DFT results

compound, system, method, remark, result
amorphous ternary oxide containing indium and zinc in a mole ratio of 1 to 1, O atom (of those within 4 Å) whose 1s level changes most at an O vacancy (charge +2), r²SCAN, such values missed their lab check; a learned potential made the glass; some sites aren't minima in HSE06; some sites include a lasting rearrangement of the glass, "absolute value of C_Q(¹⁷O), averaged over 16 sites 2.98 MHz; smallest magnitude of C_Q = e²qQ/h for ¹⁷O among 16 sites 1.44 MHz; maximum magnitude of the ¹⁷O quadrupolar coupling constant C_Q over 16 sites 6.47 MHz; 1σ spread in the magnitude of C_Q(¹⁷O) across 16 sites 1.30 MHz; average magnitude of C_Q = e²qQ/h for ¹⁷O over the 6 sites with a bonding environment of 2 In and 2 Zn 2.59 MHz; average magnitude of C_Q = e²qQ/h for ¹⁷O over the 4 sites with a bonding environment of 3 In and 1 Zn 2.13 MHz"
non-crystalline In–Ga–Zn oxide with [In]:[Ga]:[Zn] = 1:2:1, "Ga atom (bonded to 4 O; 3.50 Å from the defect) at an O vacancy (charge 0; the missing O was bonded to 1 In, 2 Ga and 1 Zn; nearest metals In at 1.4 Å, Ga at 1.8 Å, Zn at 2.5 Å, Ga at 2.5 Å and Ga at 3.5 Å)", r²SCAN, not checked against measurements; a learned potential made the glass; with the core hole its sign may differ, initial-state contribution to the Ga 1s binding energy shift from the average over Ga atoms in the defect-free film -0.30 eV; change in the atom's initial-state Ga 1s binding energy on introducing the defect 0.01 eV
amorphous In-Ga-Zn oxide (In:Ga:Zn = 2:2:1), "O atom (bonded to 4 In; 3.68 Å from the defect) at interstitial H (charge -1; as H on metal; nearest metals Zn at 1.6 Å, In at 2.0 Å, In at 3.3 Å, Ga at 3.4 Å and In at 3.6 Å)", r²SCAN, "not checked against measurements; a learned potential made the glass; usually not the lowest form at this charge; includes a lasting rearrangement of the glass; without the cell's charged background, about 0.2 eV higher per unit of positive charge; with the core hole its sign may differ", initial-state contribution to the O 1s binding energy shift from the average over O atoms in the defect-free film -0.09 eV; change in the atom's initial-state O 1s binding energy on introducing the defect -0.06 eV
clean (110)-oriented RuAl surface, "C atom (bonded to H, 2 C and Co; one of 6 alike) of intact adsorbed CoCp2, adsorption density 1.00 nm⁻²", r2SCAN on r2SCAN+rVV10 geometries, "partly dissociated, with a bond stretched by over 18%; at best metastable, as a reacted form is lower", "ground-state q_Bader(C) -0.08 e; Bader charge on C in the core-hole state, including the charge of the hole -1.25 e; screening electrons gained by the adsorbate with the core hole (Bader count, which overstates charge transfer) 0.92; initial-state ΔBE(C 1s) range across like atoms (max − min) 0.15 eV"